Computed values

BEEF-vdW predicts that orthorhombic CuAl2PSe2 (F222) has a V/N of 22.0 Å^3/atom.
PBEsol gives monoclinic RbKAgP (P2_1/m) a V/N of 28.8 Å^3/atom.
rigid-ion Morse (force field) predicts that rhombohedral Al4Zr3O12 (R-3) has a V/N of 10.4 Å^3/atom.
PBEsol predicts that trigonal BaSr2Zr2PbO9 (P3m1) has a V/N of 14.6 Å^3/atom.
PBEsol gives trigonal SrCa2N2 (P-3m1) a V/N of 18.1 Å^3/atom.
HSE06 gives triclinic BaAs2Te2Se6 (P-1) a V/N of 32.0 Å^3/atom.
r2SCAN predicts that orthorhombic AlB2PAs2 (Imm2) has a V/N of 15.8 Å^3/atom.
SevenNet-l3i5 (machine-learned potential) gives BaIrRhB2 (I-4m2) a V/N of 18.0 Å^3/atom.
PBEsol gives monoclinic TiCo8 (C2/m) a V/N of 10.7 Å^3/atom.
PBEsol gives monoclinic RhNiSi2Ge2 (Cm) a V/N of 15.0 Å^3/atom.
PBEsol gives Pd2As3N (P21) a V/N of 15.8 Å^3/atom.
r2SCAN+D3(BJ)-ATM gives tetragonal Mg4Ag5Sn (P4/mmm) a V/N of 18.4 Å^3/atom.